Computed values

r2SCAN0 predicts that ordered Ba<sub>0.75</sub>Ca<sub>0.25</sub>Te (Cmmm, orthorhombic) (+2% biaxial strain in the (001) plane) has a computed smallest direct gap of 3.169 eV.